First-principles data

## In_Rh in Rh(100) (site depth 1.8 Å)
RPBE on rescaled rev-vdW-DF2 geometries results
remark: the same calculation in rev-vdW-DF2 missed its lab check on pure metals
ΔE for host + InH3(g) → host with In in place of one Rh + 3/2 H2(g) + Rh(s): -1.89 eV
energy change on moving the impurity to this site from an equivalent site 3.7 Å below the surface: -0.04 eV

## P in place of one Si atom 2.7 Å below the Si-terminated hexagonal MoSi2(10-11) surface
r²SCAN+rVV10 on rescaled rev-vdW-DF2 geometries results
remark: the same calculation in rev-vdW-DF2 missed its lab check on pure metals
ΔE for host + PH3(g) → host with P in place of one Si + 3/2 H2(g) + Si(s): 0.05 eV
energy change on moving the impurity to this site from an equivalent site 4.5 Å below the surface: -0.09 eV

## stepped Ru(10-15) with one Ru atom at a depth of 3.9 Å replaced by I
r²SCAN+rVV10 on rescaled rev-vdW-DF2 geometries results
remark: the same calculation in rev-vdW-DF2 missed its lab check on pure metals
E_sub (I from HI(g) − ½H2(g), Ru to Ru(s)): 3.81 eV

## In_Al in Al(111) (site depth 2.4 Å)
BEEF-vdW on rescaled rev-vdW-DF2 geometries results
remark: the same calculation in rev-vdW-DF2 missed its lab check on pure metals
ΔE for host + InH3(g) → host with In in place of one Al + 3/2 H2(g) + Al(s): -1.15 eV
energy change on moving the impurity to this site from an equivalent site 4.7 Å below the surface: -0.05 eV

## one carbon atom incorporated on the aluminum sublattice of NiAl at 4.2 Å below the Al/Ni-terminated (110) face, C does not stay on-site when relaxed
rev-vdW-DF2 results
remark: this method missed its lab check on pure metals; metastable, as a structure with a displaced host atom lies lower
energy cost of replacing one aluminum atom by carbon, relative to gaseous CH4 less 2 H2 and to solid aluminum: 5.24 eV

## Cu in place of one Si atom in the top plane of the Ru/Si-terminated CsCl-type RuSi(110) surface
BEEF-vdW on rescaled rev-vdW-DF2 geometries results
remark: the same calculation in rev-vdW-DF2 missed its lab check on pure metals
substitutional energy of Cu at the Si site (μ_Cu and μ_Si from the pure solids): 1.24 eV
energy change on moving the impurity to this site from an equivalent site 4.2 Å below the surface: -0.11 eV

## phosphorus replacing one host atom in the outermost plane of the copper (111) surface
rev-vdW-DF2 results
remark: this method missed its lab check on pure metals
ΔE for host + PH3(g) → host with P in place of one Cu + 3/2 H2(g) + Cu(s): -0.97 eV
energy change on moving the impurity to this site from an equivalent site 4.1 Å below the surface: -0.80 eV

## S substituting for one Si atom at a depth of 4.4 Å in Si-terminated C54 TiSi2(111), c > b > a cell setting
r²SCAN+rVV10 on rescaled rev-vdW-DF2 geometries results
remark: the same calculation in rev-vdW-DF2 missed its lab check on pure metals; the clean surface is partly reconstructed
incorporation energy of S in place of Si (vs. gaseous H2S less H2 for S, crystalline Si for the removed atom): 0.08 eV

## one Pt-for-Si substitution 4.4 Å deep in tetragonal WSi2(112) with Si termination
RPBE on rescaled rev-vdW-DF2 geometries results
remark: the same calculation in rev-vdW-DF2 missed its lab check on pure metals
substitutional energy of Pt at the Si site (μ_Pt and μ_Si from the pure solids): 1.85 eV

## Si-terminated NbSi2(10-12) with one Nb atom 0.7 Å below the surface replaced by Hf
rev-vdW-DF2 results
remark: this method missed its lab check on pure metals
substitutional energy of Hf at the Nb site (μ_Hf and μ_Nb from the pure solids): 0.04 eV
energy change on moving the impurity to this site from an equivalent site 4.1 Å below the surface: -0.19 eV

## Ta in place of one Al atom 5.3 Å below the Al-terminated Al3Ta(110) surface
r²SCAN+rVV10 on rescaled rev-vdW-DF2 geometries results
remark: the same calculation in rev-vdW-DF2 missed its lab check on pure metals
substitutional energy of Ta at the Al site (μ_Ta and μ_Al from the pure solids): 1.51 eV

## one Ga atom filling a single Si vacancy 4.9 Å beneath the Ni/Si-terminated (111) facet of NiSi, cell edges b₀ < a₀ < c₀
rev-vdW-DF2 results
remark: this method missed its lab check on pure metals
ΔE for host + GaH3(g) → host with Ga in place of one Si + 3/2 H2(g) + Si(s): -1.24 eV

## Si-terminated NiSi2(111) with one Ni atom 0.7 Å below the surface replaced by Hf
r²SCAN+rVV10 on rescaled rev-vdW-DF2 geometries results
remark: the same calculation in rev-vdW-DF2 missed its lab check on pure metals
Hf-on-Ni substitutional formation energy E_form with chemical potentials from the elemental solids (Ni ferromagnetic): 1.49 eV

## P in place of one Rh atom 3.3 Å below the Si-terminated MnP-type RhSi(011) surface, axes b < a < c
r²SCAN+rVV10 on rescaled rev-vdW-DF2 geometries results
remark: the same calculation in rev-vdW-DF2 missed its lab check on pure metals; a whole plane shifted sideways, so it may depend on the slab's size
ΔE for host + PH3(g) → host with P in place of one Rh + 3/2 H2(g) + Rh(s): 2.94 eV

## Si-terminated TaSi2(10-12) with one Ta atom 1.2 Å below the surface replaced by Sn, Sn does not stay on-site when relaxed
rev-vdW-DF2 results
remark: this method missed its lab check on pure metals
E_sub (Sn replacing Ta, solid α-Sn and solid Ta references): 1.48 eV

## one chlorine atom incorporated on the cobalt sublattice of CoSi at 4.3 Å below the Co/Si-terminated (100) face
rev-vdW-DF2 results
remark: this method missed its lab check on pure metals; the clean slab may be magnetic; metastable, as a structure with a displaced host atom lies lower
formation energy of substitutional Cl on the Co site, with μ_Cl from gas-phase HCl − ½ H2 and μ_Co from ferromagnetic bulk Co: 6.35 eV

## Al-terminated RuAl(100) with one Ru atom 4.3 Å below the surface replaced by Zn
r²SCAN+rVV10 on rescaled rev-vdW-DF2 geometries results
remark: the same calculation in rev-vdW-DF2 missed its lab check on pure metals
substitutional energy of Zn at the Ru site (μ_Zn and μ_Ru from the pure solids): 0.29 eV

## Sn in place of one Ti atom 1.3 Å below the Al-terminated Al3Ti(110) surface, Sn relaxes off the site
r²SCAN+rVV10 on rescaled rev-vdW-DF2 geometries results
remark: the same calculation in rev-vdW-DF2 missed its lab check on pure metals
E_sub (Sn replacing Ti, solid α-Sn and solid Ti references): 1.95 eV
energy change on moving the impurity to this site from an equivalent site 4.0 Å below the surface: -0.68 eV

## stepped Ir(211) with one Ir atom at a depth of 4.6 Å replaced by As
BEEF-vdW on rescaled rev-vdW-DF2 geometries results
remark: the same calculation in rev-vdW-DF2 missed its lab check on pure metals
ΔE for host + AsH3(g) → host with As in place of one Ir + 3/2 H2(g) + Ir(s): 0.79 eV

## Ge in place of one W atom 2.2 Å below the W(110) surface
BEEF-vdW on rescaled rev-vdW-DF2 geometries results
remark: the same calculation in rev-vdW-DF2 missed its lab check on pure metals
substitutional energy of Ge at the W site (μ_Ge and μ_W from the pure solids): 1.38 eV
energy change on moving the impurity to this site from an equivalent site 4.4 Å below the surface: 0.16 eV

## chlorine replacing one host atom in the outermost plane of the molybdenum (111) surface, Cl does not stay on-site when relaxed
RPBE on rescaled rev-vdW-DF2 geometries results
remark: the same calculation in rev-vdW-DF2 missed its lab check on pure metals; run without spin, though it may be magnetic; metastable, as the impurity lies lower away from the site
E_sub (Cl from HCl(g) − ½H2(g), Mo to Mo(s)): -0.71 eV
energy change on moving the impurity to this site from an equivalent site 5.2 Å below the surface: -5.32 eV

## substitutional F on the Ni site 0.7 Å below the Ni-terminated δ-Ni2Si(100) surface, cell edges b₀ < a₀ < c₀, F sits off the site in the optimized structure
rev-vdW-DF2 results
remark: this method missed its lab check on pure metals; the clean slab may be magnetic
formation energy of substitutional F on the Ni site, with μ_F from gas-phase HF − ½ H2 and μ_Ni from ferromagnetic bulk Ni: -0.35 eV

## Ag in place of one Pt atom 4.0 Å below the Si-terminated PtSi(011) surface, axes b < a < c
BEEF-vdW on rescaled rev-vdW-DF2 geometries results
remark: the same calculation in rev-vdW-DF2 missed its lab check on pure metals
substitutional energy of Ag at the Pt site (μ_Ag and μ_Pt from the pure solids): 2.22 eV